Computed values

Compound, Case, Theory, Remark, (-2/-4) charge transition level above the VBM of 4H-SiC [eV], (-3/-4) charge transition level above the VBM of 4H-SiC [eV]
C on Si's site near the interface of nitrided SiO2 on the polar faces of 4H-SiC, "1.1 Å into the 4H-SiC from interface 2, the C face, (000-1), of 4H-SiC against nitrided SiO2, at a site bonded to 2 C + 2 N", r²SCAN, one site in one model; one charge is only metastable; its depth differs with its charge; the same calculation in HSE06 missed its lab check, 3.49, 3.48